Computed values

- amorphous phase of In-Ga-Zn-O with 1:3:2 cation stoichiometry, Ga atom (bonded to 5 O at 1.86 to 2.08 Å), undefected host, quenched structure no. 5: r²SCAN (remark: such values missed their lab check; a learned potential made the glass) nuclear quadrupole coupling constant C_Q of ⁷¹Ga 11.8 MHz, quadrupolar asymmetry parameter ηQ 0.66
- single Li adatom on freestanding graphene with a six-atom vacancy where one complete ring is removed, as adsorbed: r²SCAN+rVV10 (remark: this method missed its lab check) distance from the sheet's mid-plane 0.00 Å